We ran r2SCAN meta-GGA on magnesium gallium aluminum oxide (MgGaAlO₄) (P4₁22) and found that its energy of formation is -2.78 eV/atom.
When UNaI₄Br₂ (C2) is calculated with r2SCAN+U, the largest spin moment within a sphere is 1.42 μB.
We ran r2SCAN+rVV10 on C₄H₆CuN₆Na₂O₄ (P2/c) and found that its bulk over shear modulus is 1.77, its longitudinal sound speed is 4.47 km/s, its transverse sound speed is 2.54 km/s, its mean sound speed is 2.82 km/s, its Debye temperature is 382 K and its minimum lattice thermal conductivity is 1.1 W/(m K).
We ran HSE06 hybrid DFT on Y3SbAs2 (Immm) and found that its calculated band gap with spin-orbit coupling is 0.00 eV.
We ran r2SCAN+rVV10 on Ba6BiI5 (C2/m) and found that its states at the Fermi level per eV per atom of its element (Ba 5d) is 0.90, its states at the Fermi level per eV per atom of its element (Bi 6s) is 0.008, its states at the Fermi level per eV per atom of its element (Bi 6p) is 0.099 and its states at the Fermi level per eV per atom of its element (I 5p) is 0.043.
When calcium lanthanum nitride (CaLa₂N₂) (Immm) is calculated with r2SCAN meta-GGA, the wavelength (dip in reflectance) is 560 nm and the reflectance (dip in reflectance) is 16 %.
When francium vanadium molybdenum oxide (FrVMo₂O₈) (P3̄m1) is calculated with r2SCAN+U shifted to the HSE06 gap, the refractive index at 589 nm (across c) is 1.96 and the refractive index at 589 nm (along c) is 1.92.
When Ca2NF (Fd-3m) is calculated with r2SCAN meta-GGA, the shear modulus is 49.8 GPa, the Young's modulus is 123 GPa, the Poisson ratio is 0.23, the density is 3.07 g/cm³, the hydrostatic bulk modulus is 76.4 GPa and the universal anisotropy index is 0.21.